Computed values

According to rev-vdW-DF2//r2SCAN+rVV10, the etch step (*Ge)(*GeH)(*Si)SiH + Cl2(g) → (*Ge)(*GeH)SiHCl + *SiCl (Cl2 breaking the Si-Si back bond) on Si0.5Ge0.5(100)-(2×1), with one H on each dimer atom (at the Si that starts bonded to H at 1.49, Si at 2.36, Ge at 2.40 and Ge at 2.45 Å, whose 2.36 Å bond breaks, 1.22 nm² cell) (remark: not checked against measurements; one random arrangement of the alloy) has an energy change on forming the product from the separated reactants of -2.15 eV.
At the HISS level, a substitutional zinc impurity at the zirconium site in monoclinic ZrO2 (net spin 1 μB at charge -1 and 0 μB at charge -2) (remark: one charge is never the lowest (negative U); such values missed their lab check) shows an E(q = -1, R_eq of q = -2) − E(q = -1, R_eq of q = -1) of 1.36 eV, a dimensionless Huang–Rhys coupling constant S for the defect relaxing in charge state -1 from its charge -2 geometry of 40, an effective vibrational energy ħΩ of the charge -1 state along the -1/-2 configuration coordinate of 29 meV, an E(q = -2, R_eq of q = -1) − E(q = -2, R_eq of q = -2) of 1.61 eV, a dimensionless Huang–Rhys coupling constant S for the defect relaxing in charge state -2 from its charge -1 geometry of 45 and an effective vibrational energy ħΩ of the charge -2 state along the -1/-2 configuration coordinate of 32 meV.
According to DD-r2SCAN, the complex formed by a substitutional tin impurity at the hafnium site and lithium at an interstitial site in baddeleyite-type HfO2 (net spin 1 μB at charge 0 and 0 μB at charge -1, in a metastable form at charge 0) (remark: one charge is never the lowest (negative U); such barriers missed their lab check, and real ones can be far lower) has a height of the crossing point above the initial-state minimum in the configuration coordinate diagram, electron capture at q = 0 of 0.19 eV and a Marcus barrier for conduction-band electron capture by the 0 charge state of 0.14 eV.
At the GGA-PBEsol level, the band of the O-H stretch of OH bonded to two Al (one mode per cell) at the reacting site before the step O-SiMe3* + TiCl4 → O-TiCl3* + SiMe3Cl (earlier: SiMe3(NMe2) binds at O-H and loses NMe2 as HNMe2) on hydroxylated (0001) surface of α-Al2O3 at a bridging OH coverage of 15.3 nm⁻² (1.4 nm² cell) shows an average length of the bonds undergoing the stretching vibration of 0.973 Å.